DFT results

crystal  system  theory  remark  result
silicon-rich hydrogenated amorphous silicon nitride (SiN:H) with 13% H (modelled as Si52N56H16)  reaction Si-Si + NH3 → Si-NH2 + H-Si of one molecule with one Si-Si bond, at one 2.37 Å bond picked as typical, with the attacked Si bonded to 2 N and 2 Si, and the leaving Si to 1 H, 2 N and 1 Si at angles of 100°, 114° and 119° to the bond  PBE0-D3(BJ) on r²SCAN+rVV10 geometries  the glass is a bond-switching model; the highest of 2 saddles; a higher saddle may lie on the way  calculated zone-center band gap of the transition-state supercell 3.91 eV
HfAl2O5 with an amorphous structure  reaction Al-O + HCl → Al-Cl + H-O of one molecule with one Al-O bond, single typical site: bond length 1.68 Å, Al under attack with 4 O neighbors, departing O with 2 Al neighbors and a bond angle of 139°  r²SCAN+rVV10  a learned potential made the glass; the molecule falls apart with no barrier; the attacked bond doesn't fully break  calculated E_g (supercell, Γ, product state) 4.29 eV
amorphous organosilicate dielectric (SiCOH) averaging 0.33 methyl groups per silicon atom (simulated as Si30C10O55H30)  reaction Si-O + HBr → Si-Br + H-O of one molecule with one Si-O bond, at one Si–O–Si linkage of 122°, 1.65 Å breaking bond selected for a low-energy saddle point, target Si bonded to 3 O and 1 C, leaving O to 2 Si  PBE0-D3(BJ) on r²SCAN+rVV10 geometries  the glass is a bond-switching model  calculated band gap at Γ of the host cell before the molecule is added 8.08 eV; calculated supercell band gap at Γ with the unreacted molecule nearby 7.44 eV; calculated zone-center band gap of the transition-state supercell 6.97 eV; calculated E_g (supercell, Γ, product state) 8.01 eV
Si36F8O68 model of FSG (SiOF) containing 7 atom % F  reaction Si-O + HBr → Si-Br + H-O of one molecule with one Si-O bond, single typical site: bond length 1.62 Å, Si under attack with 4 O neighbors, departing O with 2 Si neighbors and a bond angle of 150°  PBE0-D3(BJ) on r²SCAN+rVV10 geometries  the glass is a bond-switching model  calculated band gap at Γ of the host cell before the molecule is added 8.47 eV; calculated supercell band gap at Γ with the unreacted molecule nearby 7.27 eV; calculated zone-center band gap of the transition-state supercell 6.72 eV; calculated E_g (supercell, Γ, product state) 7.22 eV
amorphous Si:H at 10 at.% H concentration (cell composition H12Si108)  reaction Si-Si + HCl → Si-Cl + H-Si of one molecule with one Si-Si bond, at one 2.29 Å bond selected for its low-energy transition state, attacked Si coordinated to 4 Si, leaving Si to 4 Si at 62°, 111° and 138° to that bond  r²SCAN+rVV10  a learned potential made the glass  calculated band gap at Γ of the host cell before the molecule is added 1.17 eV; calculated supercell band gap at Γ with the unreacted molecule nearby 1.17 eV
OSG network (SiCOH) of composition Si22C22O33H66 with as many CH3 groups as silicon atoms  reaction Si-O + CH3OH → Si-OCH3 + H-O of one molecule with one Si-O bond, one site picked for a low-lying product, d(Si–O) = 1.63 Å, ∠Si–O–Si = 128°, attacked Si bound to 4 O, leaving O to 2 Si  PBE0-D3(BJ) on r²SCAN+rVV10 geometries  the glass is a bond-switching model  calculated band gap at Γ of the host cell before the molecule is added 7.60 eV; calculated supercell band gap at Γ with the unreacted molecule nearby 7.06 eV; calculated zone-center band gap of the transition-state supercell 7.66 eV; calculated E_g (supercell, Γ, product state) 7.70 eV
GeSe2 with an amorphous structure  reaction Ge-Se + HCl → Ge-Cl + H-Se of one molecule with one Ge-Se bond, single typical site: bond length 2.35 Å, Ge under attack with 4 Se neighbors, departing Se with 2 Ge neighbors and a bond angle of 107°  PBE0-D3(BJ) on r²SCAN+rVV10 geometries  a learned potential made the glass  calculated band gap at Γ of the host cell before the molecule is added 2.25 eV; calculated supercell band gap at Γ with the unreacted molecule nearby 2.29 eV; calculated E_g (supercell, Γ, product state) 2.37 eV
amorphous La2Si2O7  reaction La-O + H2 → La-H + H-O of one molecule with one La-O bond, at one 2.53 Å bond picked as typical, with the attacked La bonded to 8 O, and the leaving O to 4 La at angles of 93°, 103° and 111° to the bond  r²SCAN+rVV10  a learned potential made the glass  calculated band gap at Γ of the host cell before the molecule is added 4.61 eV; calculated supercell band gap at Γ with the unreacted molecule nearby 4.64 eV; calculated zone-center band gap of the transition-state supercell 3.59 eV; calculated E_g (supercell, Γ, product state) 3.56 eV
Y2Si2O7 with an amorphous structure  reaction Si-O + HF → Si-F + H-O of one molecule with one Si-O bond, for cleavage of an individual 1.57 Å Si–O bond chosen for a low-lying transition state, target Si bearing 4 O, departing O shared by 1 Si and 2 Y at 125° and 140° to that bond  PBE0-D3(BJ) on r²SCAN+rVV10 geometries  a learned potential made the glass; the attacked bond doesn't fully break  calculated E_g (supercell, Γ, product state) 6.72 eV
LaAlO3 with an amorphous structure  reaction La-O + HCl → La-Cl + H-O of one molecule with one La-O bond, one 2.6 Å bond taken as a low-product site, its attacked La bound to 7 O and its leaving O bound to 4 La at 97°, 113° and 126° to the bond  PBE0-D3(BJ) on r²SCAN+rVV10 geometries  a learned potential made the glass; the molecule falls apart with no barrier  calculated E_g (supercell, Γ, product state) 6.23 eV
Zr2Al2O7 with an amorphous structure  reaction Zr-O + HCl → Zr-Cl + H-O of one molecule with one Zr-O bond, scissile Zr–O bond of 2.17 Å, picked for low TS and product energy, attacked Zr bound to 7 O, leaving O bound to 1 Al and 2 Zr at angles of 99° and 138° to the bond  PBE0-D3(BJ) on r²SCAN+rVV10 geometries  a learned potential made the glass; the molecule falls apart with no barrier; the attacked bond doesn't fully break  calculated E_g (supercell, Γ, product state) 5.69 eV
amorphous sp²-bonded BN  reaction B-N + HCl → B-Cl + H-N of one molecule with one B-N bond, at one 1.46 Å bond picked as typical, with the attacked B bonded to 3 N, and the leaving N to 3 B at angles of 121° and 129° to the bond  PBE0-D3(BJ) on r²SCAN+rVV10 geometries  the glass is a bond-switching model; the molecule splits at another bond first  calculated E_g (supercell, Γ, product state) 4.26 eV
phosphosilicate glass with one P to eight Si (modelled as Si32P4O74)  reaction Si-O + H2S → Si-SH + H-O of one molecule with one Si-O bond, at one 1.62 Å bond picked as typical, with the attacked Si bonded to 4 O, and the leaving O to 2 Si at an angle of 141° to the bond  PBE0-D3(BJ) on r²SCAN+rVV10 geometries  the glass is a bond-switching model  calculated band gap at Γ of the host cell before the molecule is added 7.85 eV; calculated supercell band gap at Γ with the unreacted molecule nearby 6.18 eV; calculated zone-center band gap of the transition-state supercell 6.34 eV; calculated E_g (supercell, Γ, product state) 5.86 eV
SnO2 with an amorphous structure  reaction Sn-O + H2O → Sn-OH + H-O of one molecule with one Sn-O bond, for one representative 2.05 Å Sn–O bond, attacked Sn coordinated by 6 O, leaving O by 3 Sn, at 102° and 130° to the breaking bond  r²SCAN+rVV10  a learned potential made the glass  calculated band gap at Γ of the host cell before the molecule is added 1.26 eV; calculated supercell band gap at Γ with the unreacted molecule nearby 1.10 eV
hydrogenated amorphous silicon carbide (a-SiC:H, 42 at.% H, Si40C44H60 cell)  reaction Si-C + CH3OH → Si-OCH3 + H-C of one molecule with one Si-C bond, at one typical 1.89 Å bond of the attacked SiC4 unit, leaving-group C attached to 2 H and 2 Si, its other bonds at 105°, 107° and 115° to this one  r²SCAN+rVV10  the glass is a bond-switching model  calculated band gap at Γ of the host cell before the molecule is added 2.92 eV; calculated supercell band gap at Γ with the unreacted molecule nearby 2.93 eV; calculated E_g (supercell, Γ, product state) 2.73 eV
Zn2SiO4 with an amorphous structure  reaction Zn-O + CH3OH → Zn-OCH3 + H-O of one molecule with one Zn-O bond, at one typical 2.01 Å bond of the attacked ZnO4 unit, leaving-group O attached to 1 Si and 3 Zn, its other bonds at 95°, 123° and 135° to this one  PBE0-D3(BJ) on r²SCAN+rVV10 geometries  a learned potential made the glass  calculated band gap at Γ of the host cell before the molecule is added 4.85 eV; calculated supercell band gap at Γ with the unreacted molecule nearby 4.70 eV; calculated zone-center band gap of the transition-state supercell 4.80 eV; calculated E_g (supercell, Γ, product state) 4.84 eV
TiSi2O6 with an amorphous structure  reaction Si-O + H2O → Si-OH + H-O of one molecule with one Si-O bond, at a representative 1.61 Å Si–O bond, attacked Si coordinated by 4 O, leaving O by 1 Si and 1 Ti, Si–O–Ti angle 139°  PBE0-D3(BJ) on r²SCAN+rVV10 geometries  a learned potential made the glass; the attacked bond doesn't fully break  calculated E_g (supercell, Γ, product state) 5.80 eV
SiBCN glass (H atomic fraction 8%, model stoichiometry Si28B24N54C8H10)  reaction Si-C + CH3OH → Si-OCH3 + H-C of one molecule with one Si-C bond, single typical site: bond length 1.81 Å, Si under attack with 2 N and 2 C neighbors, departing C with 2 B and 2 Si neighbors and angles to the bond of 81°, 104° and 132°  PBE0-D3(BJ) on r²SCAN+rVV10 geometries  the glass is a bond-switching model; this glass's gap and easiest reactions may be those of defects  calculated band gap at Γ of the host cell before the molecule is added 4.30 eV; calculated supercell band gap at Γ with the unreacted molecule nearby 4.29 eV
GeSe with an amorphous structure  reaction Ge-Se + H2 → Ge-H + H-Se of one molecule with one Ge-Se bond, single typical site: bond length 2.52 Å, Ge under attack with 3 Se neighbors, departing Se with 2 Ge neighbors and a bond angle of 109°  PBE0-D3(BJ) on r²SCAN+rVV10 geometries  a learned potential made the glass  calculated band gap at Γ of the host cell before the molecule is added 1.99 eV; calculated supercell band gap at Γ with the unreacted molecule nearby 1.98 eV
amorphous Hf2Si2O5N2  reaction Si-O + HCl → Si-Cl + H-O of one molecule with one Si-O bond, at one 1.62 Å bond picked as typical, with the attacked Si bonded to 4 O, and the leaving O to 1 Si and 2 Hf at angles of 125° and 126° to the bond  PBE0-D3(BJ) on r²SCAN+rVV10 geometries  a learned potential made the glass  calculated band gap at Γ of the host cell before the molecule is added 5.32 eV
SrTiO3 with an amorphous structure  reaction Ti-O + HCl → Ti-Cl + H-O of one molecule with one Ti-O bond, one representative 1.83 Å bond forming angles of 90°, 94° and 129° at O, with 5 O ligands on the attacked Ti and 2 Ti and 2 Sr on the leaving O  r²SCAN+rVV10  a learned potential made the glass  calculated band gap at Γ of the host cell before the molecule is added 3.64 eV
a-SiCN:H with 21 at.% H (modeled as Si46N32C26H28)  reaction Si-N + HCl → Si-Cl + H-N of one molecule with one Si-N bond, at a representative 1.73 Å Si–N bond, attacked Si coordinated by 1 H, 2 N and 1 C, leaving N by 3 Si at 123° and 126° to the bond  r²SCAN+rVV10  the glass is a bond-switching model; this glass's gap and easiest reactions may be those of defects  calculated band gap at Γ of the host cell before the molecule is added 1.75 eV
ZnSnO3 with an amorphous structure  reaction Zn-O + HF → Zn-F + H-O of one molecule with one Zn-O bond, at one 2 Å bond picked for a low transition state and for a low product, with the attacked Zn bonded to 4 O, and the leaving O to 1 Zn and 2 Sn at angles of 102° and 117° to the bond  PBE0-D3(BJ) on r²SCAN+rVV10 geometries  a learned potential made the glass  calculated band gap at Γ of the host cell before the molecule is added 3.13 eV
Al2SiO5 with an amorphous structure  reaction Al-O + HCl → Al-Cl + H-O of one molecule with one Al-O bond, one typical site: 1.75 Å bond, attacked Al with 4 O neighbors, leaving O with 1 Si and 2 Al neighbors, angles to the bond 116° and 150°  PBE0-D3(BJ) on r²SCAN+rVV10 geometries  a learned potential made the glass  calculated band gap at Γ of the host cell before the molecule is added 6.51 eV; calculated supercell band gap at Γ with the unreacted molecule nearby 6.50 eV